- cesium metatitanate (Cmcm, No. 63): Boltzmann transport with scattering in proportion to the density of states (r2SCAN's bands fitted to HSE06's, with spin-orbit coupling) S (n-type, 10²¹ cm⁻³, 600 K, 1/τ ∝ DOS) -33 uV/K, thermopower at 600 K for hole doping of 10²¹ cm⁻³ in the DOS scattering model 161 uV/K